DFT results

r2SCAN+U run on NiCmO3 in Pnma finished: mean atoms-in-molecules (AIM) charge on Ni = 1.42 e, average QTAIM charge on Cm = 2.17 e, mean atoms-in-molecules (AIM) charge on O = -1.20 e
DFT-r2SCAN run on Ag2BO2F in Cmcm finished: mean atoms-in-molecules (AIM) charge on Ag = 0.64 e, mean atoms-in-molecules (AIM) charge on B = 2.44 e, mean atoms-in-molecules (AIM) charge on O = -1.42 e, mean atoms-in-molecules (AIM) charge on F = -0.87 e
DFT-r2SCAN run on TiCr3Ga2C2 in P3m1 finished: mean atoms-in-molecules (AIM) charge on Ti = 1.47 e, mean atoms-in-molecules (AIM) charge on Cr = 1.04 e, mean atoms-in-molecules (AIM) charge on Ga = -0.60 e, mean atoms-in-molecules (AIM) charge on C = -1.70 e
DFT-r2SCAN run on beta-Cu2P2O7 finished: mean atoms-in-molecules (AIM) charge on Cu = 1.32 e, mean atoms-in-molecules (AIM) charge on P = 3.90 e, mean atoms-in-molecules (AIM) charge on O = -1.49 e
DFT-r2SCAN run on Ba2GaF8 in P-1 finished: mean atoms-in-molecules (AIM) charge on Ba = 1.76 e, mean atoms-in-molecules (AIM) charge on Ga = 2.19 e, mean atoms-in-molecules (AIM) charge on F = -0.71 e
DFT-r2SCAN run on Cr3RhIr2 in Imma finished: mean atoms-in-molecules (AIM) charge on Cr = 0.91 e, mean atoms-in-molecules (AIM) charge on Rh = -0.73 e, mean atoms-in-molecules (AIM) charge on Ir = -0.99 e
DFT-r2SCAN run on Ag7S5 in C2/m finished: mean atoms-in-molecules (AIM) charge on Ag = 0.48 e, mean atoms-in-molecules (AIM) charge on S = -0.68 e
r2SCAN+U run on NaCuCrCl6 in C2 finished: mean atoms-in-molecules (AIM) charge on Na = 0.90 e, mean atoms-in-molecules (AIM) charge on Cu = 1.05 e, mean atoms-in-molecules (AIM) charge on Cr = 1.68 e, mean atoms-in-molecules (AIM) charge on Cl = -0.60 e
r2SCAN+rVV10 run on gamma-AlO(OH) in Cmc2_1 finished: mean atoms-in-molecules (AIM) charge on Al = 2.59 e, mean atoms-in-molecules (AIM) charge on O = -1.62 e, mean atoms-in-molecules (AIM) charge on H = 0.64 e
DFT-r2SCAN run on Ti2AuGa in P4/mmm finished: mean atoms-in-molecules (AIM) charge on Ti = 1.19 e, mean atoms-in-molecules (AIM) charge on Au = -1.28 e, mean atoms-in-molecules (AIM) charge on Ga = -1.09 e
r2SCAN+U run on Sr4MnTi3O12 in Im-3m finished: mean atoms-in-molecules (AIM) charge on Sr = 1.63 e, mean atoms-in-molecules (AIM) charge on Mn = 2.03 e, mean atoms-in-molecules (AIM) charge on Ti = 2.37 e, mean atoms-in-molecules (AIM) charge on O = -1.31 e
DFT-r2SCAN run on Sc2Fe2Co15 in R-3m finished: mean atoms-in-molecules (AIM) charge on Sc = 1.63 e, mean atoms-in-molecules (AIM) charge on Fe = 0.28 e, mean atoms-in-molecules (AIM) charge on Co = -0.25 e
r2SCAN+rVV10 run on NaIn2PaSe4 in P2/m finished: mean atoms-in-molecules (AIM) charge on Na = 0.85 e, mean atoms-in-molecules (AIM) charge on In = 0.66 e, mean atoms-in-molecules (AIM) charge on Pa = 2.10 e, mean atoms-in-molecules (AIM) charge on Se = -1.06 e
DFT-r2SCAN run on Ca5MoN5 in Pbcm finished: mean atoms-in-molecules (AIM) charge on Ca = 1.40 e, mean atoms-in-molecules (AIM) charge on Mo = 2.04 e, mean atoms-in-molecules (AIM) charge on N = -1.75 e
r2SCAN+rVV10 run on Ca3MgTe4 in P4/mmm finished: mean atoms-in-molecules (AIM) charge on Ca = 1.47 e, mean atoms-in-molecules (AIM) charge on Mg = 1.64 e, mean atoms-in-molecules (AIM) charge on Te = -1.51 e
r2SCAN+U+rVV10 run on Cu2AuCl6 in C2/c finished: mean atoms-in-molecules (AIM) charge on Cu = 0.84 e, mean atoms-in-molecules (AIM) charge on Au = 0.85 e, mean atoms-in-molecules (AIM) charge on Cl = -0.42 e